Calculated properties

zinc-blende CdS (F-43m), Al on Cd's site, with the pure elements as reservoirs | rev-vdW-DF2 with HSE06 band edges (remark: not checked against measurements) | formation energy with Fermi level in mid gap: -1.62 eV | most stable charge with Fermi level in mid gap: 1 e
α-AlF3(01-12) with one added AlF3 unit, reaction Al(NMe2)2* + F* → AlF(NMe2)2(g) at the added Al atom (originally bonded to 5 F), 1.92 nm² cell | RPBE//r²SCAN+rVV10 (remark: not checked against measurements) | desorption energy of the etch product: 1.51 eV
amorphous InGaZnO4 cooled from the melt at 3 K/ps, Zn atom (bonded to 4 O; 3.09 Å from the defect) at interstitial H (charge -1; as H on metal; nearest metals Ga at 1.6 Å, Zn at 2.0 Å, Zn at 2.4 Å, Ga at 3.1 Å and Zn at 3.1 Å) | DFT (r2SCAN) (remark: such values missed their lab check; a learned potential made the glass; usually not the lowest form at this charge) | quadrupole coupling C_Q of ⁶⁷Zn: 22.9 MHz | field-gradient asymmetry η: 0.40
Si28B24N54C8H10 model of amorphous SiBCN with 8 at.% hydrogen, one He atom, at the limiting constriction of one cell, ringed by 4 Si, 5 B and 9 N atoms, centre 1.82 Å from the nearest atom of the unperturbed matrix, nearest contact He–H at 1.91 Å | rev-vdW-DF2 on r²SCAN+rVV10 geometries (remark: not checked against measurements; the glass is a bond-switching model) | barrier to permeation (highest point of the easiest path through the glass, relative to the free gas): 0.12 eV | barrier to diffusion (highest point of the easiest path through the glass, relative to the lowest site): 0.19 eV